Simulation summary

GGA-PBEsol predicts that the (0001) surface of ilmenite-type ZnSnO3 (space group R-3) (9.4 Å film) has a ⟨dNN⟩ of 1.974 Å, a film thickness (nucleus to nucleus) of 7.244 Å and a minimum nearest-neighbour distance of 1.884 Å.
GGA-PBE predicts that Hf_Ge (q = 0) in Hf2Ge (space group I4/mcm, #140) (24-atom supercell at -2% (001) epitaxial strain) has an average displacement of first-nearest-neighbor atoms away from the defect site of 0.053 Å and a largest displacement of a host atom of 0.071 Å.
DFT-LDA gives Sc2S2Se(100) surface (space group I-4m2, #119) (7.5 Å thick film) a calculated electronic band gap of 0.42 eV.
GGA-PBEsol gives fluorite-type In2Au(110) surface (4.6 Å thick film) (remark: doubtful) a DOS within ~0.2 eV of EF of 0.508 states/eV per atom.
PET-OMAD-S+D3(BJ) (machine-learned potential) gives GaAlCdSe4 (space group I-4, #82) a GH of 21.40 GPa, a modulus of elasticity (Hill average) of 54.72 GPa, a C11 of 59.35 GPa, a C12 of 27.01 GPa, a C13 of 35.22 GPa and a C33 of 57.64 GPa.
r2SCAN meta-GGA predicts that La4Hf3ZrO14 (space group R-3m) has a harmonic mean of the directional hole effective masses of 0.826 mₑ, a GH of 93.25 GPa, a modulus of elasticity (Hill average) of 237.4 GPa, a highest Gamma-point phonon wavenumber of the calculated cell of 754.6 cm-1, a mixing energy relative to La2Zr2O7 and La2Hf2O7 in the Fd-3m structure of 0.101 meV/atom and a ν (Hill average) of 0.273.
GGA-PBEsol predicts that a (10-10) surface slab of ZnSe (zinc selenide) (thickness ≈ 10 Å, S substituted for the outermost Se) has an ionisation energy of 5.86 eV.
GGA-PBE gives Hg4Te3Se (space group P-43m) a formation enthalpy of -0.17 eV/atom.